Computed values

Compound & Space group & Case & Theory & Remark & Thin-film resistivity at 295 K and 5 nm thickness [micro-ohm cm] & Thin-film resistivity at 295 K and 10 nm thickness [micro-ohm cm] & Thin-film resistivity at 295 K and 20 nm thickness [micro-ohm cm] \\
\hline
MoCo2B4 & Immm & (111) surface orientation, [1-10] transport direction, no grain boundaries, purely diffuse surface scattering & r²SCAN + a Boltzmann size-effect model & not checked against measurements; its bulk resistivity comes from a calculation that missed its lab check & 24.2 & 17.0 & 13.2 \\
TiRuP & P-62m & J ⟂ [0001] within the (11-20) surface plane, single crystal, Fuchs-Sondheimer-type diffuse surfaces with p = 0 & RPBE + a Boltzmann size-effect model & not checked against measurements; its bulk resistivity comes from a calculation that missed its lab check; the phonons aren't converged; the lattice has imaginary phonons at 295 K in one or more functionals; the mean free path is too short for Boltzmann transport to be reliable & 825 & 812 & 806 \\
Ta3B4 & Immm & J ⟂ [1-10] within the (110) surface plane, single crystal, Fuchs-Sondheimer-type diffuse surfaces with p = 0 & r²SCAN + a Boltzmann size-effect model & not checked against measurements; its bulk resistivity comes from a calculation that missed its lab check & 22.3 & 17.0 & 14.1 \\